First-principles data

r2SCAN gives a neutral oxygen vacancy defect (next to 1 Bi) in Gd6BiO12 (R-3) (pure-element reservoirs, 38-atom supercell) a formation energy of 0.9 eV.

HSE12s predicts that the (100) surface of FeCoPt (I4mm) (5.3 Å film) has a density of states within about 0.2 eV of the Fermi level of 0.345 states/eV per atom, a spin polarisation near the Fermi level of -22.21 % and a largest spin moment on one atom of 3.662 μB.

LDA gives a neutral calcium vacancy defect (site 2 of 2) in LiCa2AgCl6 (R3) (30-atom supercell) a calculated widest gap near the Fermi level of 3.552 eV and a calculated gap between filled and empty levels of 0.000 eV.

MGGAC gives W2Mo7Pt3 (Pm) a density of states within about 0.4 eV of the Fermi level of 0.802 states/eV per atom.

PBEsol predicts that arsenic on the iridium site in Cu3Au-type VIr3 (As doping level: 4.17%) has a density of states within about 0.4 eV of the Fermi level of 0.752 states/eV per atom.

r2SCAN gives a neutral potassium vacancy defect in KCuH2 (I-42d) (32-atom supercell) a mean outward shift of the defect site's first shell of neighbours of 0.032 Å and a largest shift of a host atom of 0.510 Å.

r2SCANh predicts that Ba4SiBr4 (P-1) has a calculated band gap of 1.1 eV.

HSE12 gives the (11-20) surface of Ti4AlSiC2 (P-6m2) (thickness t = 4.5 Å) a work function of 3.6 eV.

r2SCAN gives the (10-10) surface of ordered Cd0.5Hg0.5S (R-3m) (thickness t = 5.9 Å) an ionization potential of 4.6 eV.

optB88-vdW predicts that neutral aluminum on the titanium site in TiPt2Al (P4/mmm) (-1% biaxial strain in the (001) plane, 48-atom supercell) has a density of states within about 0.4 eV of the Fermi level of 0.656 states/eV per atom.

PBEsol gives a neutral Ni-on-Co antisite in CoNi3Cu4 (P4mm) (32-atom cell, from the pure elements) a formation energy of -0.2 eV.

HSE06 predicts that a neutral P vacancy (site 2 of 3) in InAl5P3As3 (P3m1) (36-atom cell) has a density of states within about 0.4 eV of the Fermi level of 0.158 states/eV per atom.